Simulation summary

| Formula | Space group | Functional | Computed band gap [eV] | expt. |
|---|---|---|---|---|
| Sr2Ga2GeO7 | P21 | DD-r²SCANH with spin-orbit coupling | 6.56 | - |
| AlTe | P63/mmc | HSE06 hybrid DFT | 1.94 | - |
| RaZrO3 | Pm-3m | DD-r²SCANH with spin-orbit coupling | 5.53 | - |
| chalcopyrite AgGaSe2 | I-42d | HSE06 hybrid DFT | 1.43 | band gap = 1.83 eV (chalcopyrite, 300 K) |